BAs, Cu migration by the interstitial mechanism, zinc-blende, charge +1 by r2SCAN meta-GGA (remark: this method missed its lab check) -> 3D migration barrier 1.16 eV
4H-SiC, Zn_{i} migration, neutral charge state by r2SCAN meta-GGA (remark: this method missed its lab check) -> migration barrier in the (0 0 1) plane 0.77 eV
bulk 2H-WS2, Ti_{i} migration, 1+ charge state, unpaired electrons: 3 by HSE06 hybrid DFT -> migration barrier in the (0 0 1) plane 0.81 eV
rocksalt KBr, Br vacancy (V_{Br}) diffusion, 1+ charge state by HSE06 hybrid DFT -> migration energy for a nearest-neighbour jump of 4.67 Å 0.65 eV